Simulation summary

crystal  symmetry  method  mean energy of a set of vacancies with the RPA's correction [eV]
Ni3Ti  P63/mmc  r²SCAN with the RPA's correction  2.03